r²SCAN gives Tl5YF8 in I-4 a closest Y–F contact distance of 2.28 Å and a closest Tl–F contact distance of 2.53 Å.

r²SCAN gives Zn₂IrLa in R3m a closest Ir–Zn contact distance of 2.52 Å, a Zn–Zn nearest-neighbor distance of 2.66 Å and a closest La–Zn contact distance of 2.99 Å.

r²SCAN gives SrCuInP2 in C2/m a closest Cu–P contact distance of 2.33 Å, a closest In–P contact distance of 2.50 Å and a closest Sr–P contact distance of 3.05 Å.

r2SCAN+rVV10 predicts that YbInBr4 in P2/m has a closest Yb–Br contact distance of 2.80 Å and a closest In–Br contact distance of 3.04 Å.

r²SCAN predicts that Pd₆NiCo₂ in Fmmm has a closest Co–Pd contact distance of 2.61 Å and a closest Ni–Pd contact distance of 2.61 Å.

r²SCAN gives CdBa₂PoO₆ in Fm3̄m a closest Po–O contact distance of 2.04 Å, a closest Cd–O contact distance of 2.23 Å and a closest Ba–O contact distance of 3.02 Å.

r2SCAN+rVV10 gives IrRhSr₆ in C2/m a closest Sr–Ir contact distance of 2.93 Å and a closest Sr–Rh contact distance of 2.94 Å.

r2SCAN+U gives MnTi₃Sb₂P₆O₂₄ in P1 a closest P–O contact distance of 1.50 Å, a closest Ti–O contact distance of 1.82 Å, a closest Mn–O contact distance of 2.03 Å and a closest Sb–O contact distance of 2.03 Å.

r²SCAN gives PtPd₆Si in R3̄ a closest Pd–Si contact distance of 2.29 Å and a closest Pd–Pt contact distance of 2.77 Å.

r2SCAN+U gives K3BiPu2O9 in C2 a closest Pu–O contact distance of 1.87 Å, a closest Bi–O contact distance of 2.09 Å and a closest K–O contact distance of 2.85 Å.

r²SCAN gives Al₄NiCa in Pmma a closest Ni–Al contact distance of 2.29 Å and a closest Ca–Ni contact distance of 2.92 Å.

r²SCAN predicts that W₄HfSc in F4̄3m has a W–W nearest-neighbor distance of 2.68 Å, a closest Hf–W contact distance of 3.15 Å and a closest Sc–W contact distance of 3.15 Å.

r2SCAN+rVV10 predicts that CsAgTcBr6 in P312 has a closest Tc–Br contact distance of 2.52 Å, a closest Ag–Br contact distance of 2.83 Å and a closest Cs–Br contact distance of 3.55 Å.

r2SCAN+U predicts that Mn₂FeTi₃P₆O₂₄ in R3 has a closest P–O contact distance of 1.49 Å, a closest Ti–O contact distance of 1.86 Å, a closest Fe–O contact distance of 2.01 Å and a closest Mn–O contact distance of 2.16 Å.

r²SCAN predicts that BaRhAs2 in Fmm2 has a closest Rh–As contact distance of 2.45 Å, an As–As nearest-neighbor distance of 2.46 Å and a closest Ba–As contact distance of 3.30 Å.

r2SCAN+rVV10 gives TiSeS in P21/m a closest Ti–S contact distance of 2.41 Å and a closest Ti–Se contact distance of 2.54 Å.

r²SCAN predicts that Mn₂LaAs₂ in I4/mmm has a closest Mn–As contact distance of 2.53 Å and a closest La–As contact distance of 3.27 Å.

r²SCAN gives Rh₂ErSi₂ in I4/mmm a closest Rh–Si contact distance of 2.38 Å and a closest Er–Si contact distance of 3.09 Å.

r²SCAN predicts that Pd₂NbZr₃ in P4/mmm has a closest Zr–Pd contact distance of 2.86 Å and a closest Zr–Nb contact distance of 2.96 Å.

r2SCAN+rVV10 gives AlGaSr₂Te₅ in Cmc2₁ a closest Ga–Te contact distance of 2.58 Å, a closest Al–Te contact distance of 2.62 Å and a closest Sr–Te contact distance of 3.32 Å.

r²SCAN gives Cu₂Mg₂La in C2/m a Cu–Cu nearest-neighbor distance of 2.50 Å, a closest Mg–Cu contact distance of 2.69 Å and a closest La–Cu contact distance of 2.99 Å.

r²SCAN gives NpRh₂Tl₃Se₆ in C2/m a closest Rh–Se contact distance of 2.52 Å, a closest Np–Se contact distance of 2.81 Å and a closest Tl–Se contact distance of 3.25 Å.

r2SCAN+rVV10 gives CsKPtSe2 in Imm2 a closest Pt–Se contact distance of 2.49 Å, a closest K–Se contact distance of 3.41 Å and a closest Cs–Se contact distance of 3.50 Å.

r2SCAN+U gives RhCu₂Ba₂F₁₂ in P1̄ a closest Cu–F contact distance of 1.86 Å, a closest Rh–F contact distance of 1.90 Å and a closest Ba–F contact distance of 2.70 Å.

r²SCAN predicts that CaWN3 in C2/m has a N–N nearest-neighbor distance of 1.43 Å, a closest W–N contact distance of 1.77 Å and a closest Ca–N contact distance of 2.44 Å.

r²SCAN gives Pu₃UY₂N₆ in C2/m a closest U–N contact distance of 2.30 Å, a closest Y–N contact distance of 2.44 Å and a closest Pu–N contact distance of 2.50 Å.

r2SCAN+U predicts that NiZrTeO6 in P-31c has a closest Te–O contact distance of 1.93 Å, a closest Zr–O contact distance of 2.10 Å and a closest Ni–O contact distance of 2.16 Å.

r²SCAN gives ScYS₂ in R3m a closest Sc–S contact distance of 2.55 Å and a closest Y–S contact distance of 2.73 Å.

r²SCAN gives CuPdCa₂ in Fm3̄m a closest Ca–Cu contact distance of 3.05 Å and a closest Ca–Pd contact distance of 3.05 Å.

r2SCAN+U predicts that CrCd₂NaF₈ in Cmmm has a closest Cr–F contact distance of 1.91 Å, a closest Na–F contact distance of 2.14 Å and a closest Cd–F contact distance of 2.18 Å.

r²SCAN gives Cu₃IrLa₄ in Pmm2 a Cu–Cu nearest-neighbor distance of 2.64 Å, a closest Ir–Cu contact distance of 2.79 Å, a closest La–Ir contact distance of 2.90 Å and a closest La–Cu contact distance of 2.99 Å.

r²SCAN predicts that Zr2ZnSi2 in C2/m has a Si–Si nearest-neighbor distance of 2.39 Å, a closest Zn–Si contact distance of 2.41 Å and a closest Zr–Si contact distance of 2.75 Å.